First-principles data

CuAl2-type NiTa<sub>2</sub> [I4/mcm] was studied in r2SCAN meta-GGA, where its shear modulus G equals 99 GPa and its tensile modulus equals 261 GPa.
Within r2SCAN meta-GGA, orthorhombic IrNiSi [Pnma] is found to have a shear modulus G of 79 GPa and a tensile modulus of 217 GPa.
Within r2SCAN+rVV10, orthorhombic GaPdSr<sub>2</sub> [Amm2] is found to have a shear modulus G of 15 GPa and a tensile modulus of 41 GPa.
NiPdSi [P-62m] was studied in DFT (PBEsol), where its shear modulus G equals 71 GPa and its tensile modulus equals 191 GPa.
Within r2SCAN meta-GGA, Ba4CoRe2O12 [R-3m] is found to have a shear modulus G of 51 GPa and a tensile modulus of 131 GPa.
Within r2SCAN meta-GGA, Ga2Ti7O6 [C2/m] is found to have a shear modulus G of 103 GPa and a tensile modulus of 259 GPa.
D022 Ni<sub>3</sub>V was studied in r2SCAN meta-GGA, where its shear modulus G equals 110 GPa and its tensile modulus equals 287 GPa.
Within DFT (PBEsol), orthorhombic Ta<sub>16</sub>CrMg<sub>7</sub>O<sub>48</sub> [Fmmm] is found to have a shear modulus G of 94 GPa and a tensile modulus of 241 GPa.